Compound	Symmetry	System	Theory	Remark	Result
GaGe2SbSe5	P3m1	at the lattice parameters of ScGe2SbSe5	r2SCAN+rVV10	-	density of electronic states g(E) within roughly 0.2 eV on either side of the Fermi level 0.238 states/eV per atom
Ti-Hf-Ni compound TiHfNi	Fmmm	at the lattice parameters of TiTaNi	r2SCAN	-	density of electronic states g(E) within roughly 0.2 eV on either side of the Fermi level 0.937 states/eV per atom; free-carrier plasma energy averaged over all directions 2.541 eV; orientation-averaged ρλ product 19.01 10⁻¹⁶ Ω m²
Y-Sc-In compound Y2ScIn2	Immm	-	LAK	-	density of electronic states g(E) within roughly 0.2 eV on either side of the Fermi level 0.960 states/eV per atom
fluorite-type platinum dialuminide	Fm-3m	uniaxially strained by +2.4% along [111]	PBEsol	-	density of electronic states g(E) within roughly 0.2 eV on either side of the Fermi level 0.396 states/eV per atom; Fermi-surface average of v_F 9.803 10⁵ m/s; E_strain 4.049 meV per atom; applied uniaxial stress (σ > 0 for tension) 2.930 GPa
Si2GeSn	P3m1	-2% (10-10) biaxial strain	r2SCAN	-	density of electronic states g(E) within roughly 0.2 eV on either side of the Fermi level 0.091 states/eV per atom; E_strain 10.24 meV per atom; average in-plane stress (tensile positive) -3.448 GPa
MgY3O (magnesium yttrium oxide)	Pm-3m	-	HSE06	-	density of electronic states g(E) within roughly 0.2 eV on either side of the Fermi level 0.379 states/eV per atom; Hill-averaged shear modulus G_H 54.43 GPa; E_Hill 131.1 GPa; C11 131.9 GPa; C12 44.82 GPa; C44 63.20 GPa
Y-Rh-Ag compound Y3Rh2Ag	P4/mmm	under biaxial strain of +1.5% in the (001) plane, other dimensions fixed	r2SCAN	doubtful	density of electronic states g(E) within roughly 0.2 eV on either side of the Fermi level 0.719 states/eV per atom; E_strain 6.331 meV per atom
Ta4Pd	I4/mmm	-	BLYP	-	density of electronic states g(E) within roughly 0.2 eV on either side of the Fermi level 1.048 states/eV per atom
Ba2ScO4 (barium scandium oxide)	I4/mmm	-	r2SCAN	doubtful: two programs disagree under PBEsol	density of electronic states g(E) within roughly 0.2 eV on either side of the Fermi level 1.154 states/eV per atom
W-Fe-Ni compound WFe2Ni	P4/mmm	7.5 GPa	WC	-	density of electronic states g(E) within roughly 0.2 eV on either side of the Fermi level 0.792 states/eV per atom; Fermi-surface average of v_F 2.734 10⁵ m/s; spin polarization around the Fermi energy -35.53 %; largest on-site spin moment 1.032 μB
CaLaNi	Cmcm	-	r2SCAN+rVV10	-	density of electronic states g(E) within roughly 0.2 eV on either side of the Fermi level 0.827 states/eV per atom
RbCu4S3 (rubidium copper sulfide)	P4/mmm	at the lattice parameters of KCu4S3	HISS	doubtful: the average over energy may be far from the value at the Fermi level itself, and can even change the other way	density of electronic states g(E) within roughly 0.2 eV on either side of the Fermi level 0.333 states/eV per atom
Mg2TaIn	P4/mmm	-	SOGGA11	-	density of electronic states g(E) within roughly 0.2 eV on either side of the Fermi level 0.422 states/eV per atom; Fermi-surface average of v_F 4.761 10⁵ m/s; Hill-averaged shear modulus G_H 45.78 GPa; E_Hill 113.0 GPa; C11 126.4 GPa; C12 57.25 GPa
CaPdAu6	I4/mmm	-	LDA	-	density of electronic states g(E) within roughly 0.2 eV on either side of the Fermi level 0.262 states/eV per atom
Nb3Rh	Pm-3n	+1% biaxial strain in the (111) plane	PBEsol	-	density of electronic states g(E) within roughly 0.2 eV on either side of the Fermi level 0.792 states/eV per atom; E_strain 2.958 meV per atom; average in-plane stress (tensile positive) 2.809 GPa
Ca-Pt-Al compound CaPtAl	P-62m	-	HSE12s	-	density of electronic states g(E) within roughly 0.2 eV on either side of the Fermi level 0.335 states/eV per atom
MgY3N (magnesium yttrium nitride)	Pm-3m	-3% (001) biaxial strain	SCAN	doubtful: the average over energy may be far from the value at the Fermi level itself, and can even change the other way	density of electronic states g(E) within roughly 0.2 eV on either side of the Fermi level 0.922 states/eV per atom
Pb2CaSbBr2Cl	P4/mmm	-	WC	-	density of electronic states g(E) within roughly 0.2 eV on either side of the Fermi level 0.136 states/eV per atom
Ag2Ga5Al	I4/mmm	-	LDA	-	density of electronic states g(E) within roughly 0.2 eV on either side of the Fermi level 0.401 states/eV per atom
LaZrAs2 (lanthanum zirconium arsenide)	R-3m	-	PBEsol	-	density of electronic states g(E) within roughly 0.2 eV on either side of the Fermi level 0.443 states/eV per atom; Fermi-surface average of v_F 5.485 10⁵ m/s; Hill-averaged shear modulus G_H 54.54 GPa; E_Hill 137.9 GPa; C11 161.8 GPa; C12 48.83 GPa
Zr-Cu-Al compound ZrCuAl	P63/mmc	-	PBEsol	-	density of electronic states g(E) within roughly 0.2 eV on either side of the Fermi level 0.852 states/eV per atom; Hill-averaged shear modulus G_H 64.75 GPa; E_Hill 165.7 GPa; C11 223.8 GPa; C12 75.46 GPa; C13 98.91 GPa
LaCoP	I41md	-0.8% biaxial strain in the (001) plane	LDA	-	density of electronic states g(E) within roughly 0.2 eV on either side of the Fermi level 0.975 states/eV per atom; E_strain 1.327 meV per atom; average in-plane stress (tensile positive) -1.613 GPa
Mn-Nb-Al compound MnNbAl	P63/mmc	at the lattice parameters of TiNbAl	PBEsol	doubtful	density of electronic states g(E) within roughly 0.2 eV on either side of the Fermi level 0.763 states/eV per atom
CaGa3Al	I4mm	at 8 GPa	r2SCAN	-	density of electronic states g(E) within roughly 0.2 eV on either side of the Fermi level 0.167 states/eV per atom
Cu3BiS4 (copper bismuth sulfide)	I-42m	-	r2SCAN	-	density of electronic states g(E) within roughly 0.2 eV on either side of the Fermi level 0.611 states/eV per atom
Ba2TaSnO6 (barium tantalum tin oxide)	P4/mmm	8 GPa	rSCAN	-	density of electronic states g(E) within roughly 0.2 eV on either side of the Fermi level 0.263 states/eV per atom
rutile molybdenum dioxide	-	[110], [001] shear strain component = +1.2%	HSE06	-	density of electronic states g(E) within roughly 0.2 eV on either side of the Fermi level 0.074 states/eV per atom; spin polarization around the Fermi energy 100 %; largest on-site spin moment 1.354 μB; E_strain 0.532 meV per atom; σ_shear 1.270 GPa
Ti-Ni-Pt compound Ti2NiPt	P4mm	-	v2-sregTM	-	density of electronic states g(E) within roughly 0.2 eV on either side of the Fermi level 1.212 states/eV per atom; Fermi-surface average of v_F 2.395 10⁵ m/s
NiMoP2	P63/mmc	-	PBEsol	-	density of electronic states g(E) within roughly 0.2 eV on either side of the Fermi level 0.286 states/eV per atom
L21 InPd2Sc	-	-	OFR2	-	density of electronic states g(E) within roughly 0.2 eV on either side of the Fermi level 0.480 states/eV per atom; Fermi-surface average of v_F 6.593 10⁵ m/s
Ti-Fe-Ni compound Ti4FeNi	P4/mmm	-	r2SCAN	-	density of electronic states g(E) within roughly 0.2 eV on either side of the Fermi level 0.831 states/eV per atom
L12 Rh3V	-	uniaxially strained by -1.2% along [001]	HSE06	-	density of electronic states g(E) within roughly 0.2 eV on either side of the Fermi level 0.382 states/eV per atom; Fermi-surface average of v_F 6.543 10⁵ m/s; E_strain 2.029 meV per atom; applied uniaxial stress (σ > 0 for tension) -4.151 GPa